## ferroelectric LiTaO3 in #161, fluorine-for-oxygen substitution (F_O)
r²SCAN results
distance between F and its nearest neighbor Li in the +1 charge state: 2.07 Å
F displacement from the ideal lattice site, charge state +1: 0.08 Å
distance between F and its nearest neighbor Li in the 0 charge state: 2.02 Å
F displacement from the ideal lattice site, charge state 0: 0.09 Å